DFT-r2SCAN run on CaMgCu (space group P2₁/c) finished: interband part of Im ε(ω) at a photon energy of 3 eV = 3.7, interband part of Im ε(ω) at a photon energy of 5 eV = 3.2
DFT-r2SCAN run on Pr₂ZrS₅ (space group Pnma) (remark: 4f levels left out) finished: calculated min. direct gap = 1.36 eV
DFT-r2SCAN run on Pd₂HfSb (space group P6₃/mmc) finished: DOS(EF) = 0.55 per eV per atom
DFT-r2SCAN run on Nb₃Ru₄Cu (space group I4/mmm) finished: wavelength at the reflectance minimum = 460 nm, reflectance at the dip = 59 %